Computed values

When Fe substituting for Ta in a sheet of TaWSe4 (1 in 6) is calculated with DFT (r2SCAN) (remark: doubtful), the DOS near E$_F$ (about ±0.4 eV) is 0.271 states/eV per atom and the spin polarization near the Fermi level is -21.69 %.
When a neutral C vacancy defect in MAX-phase niobium gallium carbide (32-site supercell) is calculated with DFT (r2SCAN), the DOS near E$_F$ (about ±0.4 eV) is 0.443 states/eV per atom.
When Al$_6$MoTi in C2/m is calculated with rev-vdW-DF2, the DOS near E$_F$ (about ±0.4 eV) is 0.304 states/eV per atom.
We ran DFT-PBE on a neutral As vacancy defect in Ag$_2$BaAs$_2$ in I4/mmm (25-site supercell) and found that its DOS near E$_F$ (about ±0.4 eV) is 0.342 states/eV per atom.
We ran DFT (r2SCAN) on a neutral Zr vacancy (site 2 of 3) in TiZr3SSe7 in P3m1 (36-atom cell) and found that its DOS near E$_F$ (about ±0.4 eV) is 0.367 states/eV per atom.
When Mn$_2$LiNaS$_4$ in Pmm2 is calculated with DFT-PBEsol (remark: not the ground state; doubtful), the DOS near E$_F$ (about ±0.4 eV) is 0.447 states/eV per atom and the spin polarization near the Fermi level is 5.53 %.
We ran DFT-PBEsol on NiBe in R$\bar{3}$m and found that its DOS near E$_F$ (about ±0.4 eV) is 0.384 states/eV per atom.
When RuZrCa$_2$O$_6$ in I4/m is calculated with DFT-PBEsol, the DOS near E$_F$ (about ±0.4 eV) is 0.296 states/eV per atom, the spin polarization near the Fermi level is -65.81 % and the highest spin magnetic moment among all atomic sites is 1.050 Bohr magnetons.
When NiFeB in Fmmm is calculated with vdW-DF-cx, the DOS near E$_F$ (about ±0.4 eV) is 0.853 states/eV per atom, the spin polarization near the Fermi level is -17.06 % and the highest spin magnetic moment among all atomic sites is 1.736 Bohr magnetons.
We ran DFT-PBE on HfZrTi2Si8 in C2 and found that its DOS near E$_F$ (about ±0.4 eV) is 0.273 states/eV per atom.
When Si$_4$Ge$_3$C in P$\bar{4}$3m is calculated with PW91, the DOS near E$_F$ (about ±0.4 eV) is 0.098 states/eV per atom and the E$_{mix}$ (ref. SiC and SiGe, both F$\bar{4}$3m) is 269.8 meV per atom.
We ran DFT-PBEsol on GaCr$_3$ in Pm$\bar{3}$n and found that its DOS near E$_F$ (about ±0.4 eV) is 0.656 states/eV per atom.
We ran DFT (r2SCAN) on NbW$_2$C$_3$ in Cm and found that its DOS near E$_F$ (about ±0.4 eV) is 0.350 states/eV per atom.
We ran PW91 on a neutral O interstitial in W2B in I4/mcm (under -2% of biaxial strain in the (001) plane, 24-atom cell) and found that its DOS near E$_F$ (about ±0.4 eV) is 0.504 states/eV per atom.
When Al3Co in Pm-3m is calculated with DFT (LDA), the DOS near E$_F$ (about ±0.4 eV) is 0.410 states/eV per atom.
We ran DFT (r2SCAN) on In at the Sn position in SnRh$_2$ in Pnma (doped with 12.5% indium) and found that its DOS near E$_F$ (about ±0.4 eV) is 0.686 states/eV per atom.
When Li2CdSn in Fm-3m is calculated with LAK (remark: doubtful), the DOS near E$_F$ (about ±0.4 eV) is 0.237 states/eV per atom.
When C at the N position (next to 1 Nb and 5 Zr) in NbZr$_3$N$_4$ in Cmmm (1 out of 16) is calculated with PW91, the DOS near E$_F$ (about ±0.4 eV) is 0.346 states/eV per atom.
When B19 PtTi in Pmma is calculated with DFT-PBE, the DOS near E$_F$ (about ±0.4 eV) is 1.032 states/eV per atom.
We ran DFT (LDA) on Ga$_3$NaK in I4/mmm and found that its DOS near E$_F$ (about ±0.4 eV) is 0.199 states/eV per atom, its G$_{VRH}$ is 15.21 GPa, its aggregate Young's modulus Y (VRH) is 39.40 GPa, its elastic stiffness constant C$_{11}$ is 90.85 GPa, its elastic stiffness constant C$_{12}$ is 16.10 GPa and its elastic stiffness constant C$_{13}$ is 9.66 GPa.
When trimolybdenum silicide in Fm$\bar{3}$m is calculated with DFT (r2SCAN), the DOS near E$_F$ (about ±0.4 eV) is 0.677 states/eV per atom.
When B at the C position (next to 3 Hf, 1 Nb and 2 Ti) in NbHf$_2$TiC$_4$ in P$\bar{1}$ (1 out of 16) is calculated with DFT (r2SCAN), the DOS near E$_F$ (about ±0.4 eV) is 0.208 states/eV per atom.
We ran LAK on S at the P position (next to 6 Os and 3 Zr) in OsZrP in P31m (1 out of 9) (remark: doubtful: the average over energy may be far from the value at the Fermi level itself, and can even change the other way) and found that its DOS near E$_F$ (about ±0.4 eV) is 0.425 states/eV per atom.
We ran BLYP on Mo at the Nb position in NbTa$_2$C$_2$Si in I4mm (1 out of 5) and found that its DOS near E$_F$ (about ±0.4 eV) is 0.375 states/eV per atom.
When Ni$_6$BSi$_2$ in P$\bar{6}$2m is calculated with DFT-PBE, the DOS near E$_F$ (about ±0.4 eV) is 0.459 states/eV per atom.
When Co$_3$Fe$_2$ in I4/mmm is calculated with DFT-PBE, the DOS near E$_F$ (about ±0.4 eV) is 0.784 states/eV per atom, the spin polarization near the Fermi level is -59.49 % and the highest spin magnetic moment among all atomic sites is 2.713 Bohr magnetons.
When nickel antimonide sulfide in P2$_1$3 is calculated with DFT-PBE, the DOS near E$_F$ (about ±0.4 eV) is 0.459 states/eV per atom.
We ran r2SCAN+SOC on Se at the P position in FeLiP in P4/nmm (1 out of 8) and found that its DOS near E$_F$ (about ±0.4 eV) is 0.441 states/eV per atom.
When Zn$_2$HfBa in P4/mmm is calculated with r2SCAN+SOC, the DOS near E$_F$ (about ±0.4 eV) is 0.540 states/eV per atom.
When Pt substituting for Ru (site 3 of 5) in ReRu in P3m1 (6.67% Pt) is calculated with DFT-PBEsol, the DOS near E$_F$ (about ±0.4 eV) is 0.763 states/eV per atom.
We ran LAK on osmium in P6$_3$/mmc (remark: doubtful) and found that its DOS near E$_F$ (about ±0.4 eV) is 0.516 states/eV per atom.
When Ir substituting for Ru in RuO2 in P42/mnm (1 in 8) is calculated with DFT (LDA), the DOS near E$_F$ (about ±0.4 eV) is 0.594 states/eV per atom.